{"formula": "(11-20)-oriented ordered Ga0.5Al0.5N surface", "sg": "P3m1, #156", "case": "7.9 Å slab", "xc": "PBE+D3(BJ)", "electron affinity [eV]": 3.5}
{"formula": "Au4CoCuSn2", "sg": "I4mm, #107", "xc": "DFT-PBEsol", "spin polarisation near the Fermi level [%]": -45.48, "largest spin moment on one atom [μB]": 1.256}
{"formula": "NaLiTa2O6", "sg": "R3, #146", "case": "neutral Ta_Li, 40-atom supercell, referenced to the pure elements", "xc": "SevenNet-l3i5 (machine-learned potential)", "formation energy [eV]": 3.8}
{"formula": "Al4PN3", "sg": "P-43m, #215", "xc": "DFT-PBEsol", "formation energy [eV per atom]": -1.0}
{"formula": "SnS2 (stannic sulfide)", "sg": "I-42d, #122", "case": "(110) surface, 15.2 Å slab", "xc": "DFT-PBE", "electron affinity [eV]": 5.1, "expt.": "SnS2 (P-3m1): electron affinity = 4.16 eV (single crystal, 300 K, slight surface contamination, possible band bending, XPS and IPES)"}
{"formula": "(100)-oriented MoCo2B4 surface", "sg": "Immm, #71", "case": "6.0 Å slab", "xc": "DFT (LDA)", "work function [eV]": 5.5}
{"formula": "anti-Ruddlesden-Popper Ca4Sb2O", "xc": "DFT-PBE", "hole mass (harmonic mean over directions) [m_e]": 0.253}
{"formula": "LaPtIn", "sg": "P-62m, #189", "xc": "rev-vdW-DF2", "remark": "doubtful: it includes the strain energy of another functional's geometry", "formation energy [eV per atom]": -1.0}
{"formula": "WMoSe3Te", "sg": "P3m1, #156", "case": "Cr_Mo, 1-in-4 replacement", "xc": "DFT-HSE06", "theoretical widest gap near the Fermi level [eV]": 0.743, "theoretical gap between filled and empty levels [eV]": 0.743}
{"formula": "Fe3Sn", "sg": "Fm-3m", "case": "neutral Fe-on-Sn antisite, 32-atom cell, Sn-rich", "xc": "PET-OMat-S (machine-learned potential)", "formation energy [eV]": -0.4}
{"formula": "ordered NiGe0.5Si0.5", "sg": "Pmc21, #26", "xc": "DFT-r2SCAN", "remark": "doubtful: it includes the strain energy of another functional's geometry", "formation energy [eV per atom]": -0.4}
{"formula": "(100)-oriented PdNiGe2 surface", "sg": "Pmn21, #31", "case": "7.1 Å slab", "xc": "PET-OMat-S (machine-learned potential)", "surface energy [J/m²]": 1.1}
{"formula": "(010)-oriented SiGe2N4 surface", "sg": "P21/m, #11", "case": "7.6 Å slab", "xc": "PBE0@PBE", "theoretical band gap [eV]": 2.9}
{"formula": "TiNbCu4", "sg": "Amm2, #38", "xc": "PET-OMAD-S (machine-learned potential)", "formation energy [eV per atom]": 0.0}
{"formula": "Y3GaAlN5", "sg": "Cm, #8", "xc": "DFT-PBEsol", "formation energy [eV per atom]": -1.3}
{"formula": "ordered W0.5Mo0.5Te2", "sg": "P-6m2, #187", "xc": "mBJ", "theoretical widest gap near the Fermi level [eV]": 0.879, "theoretical gap between filled and empty levels [eV]": 0.879}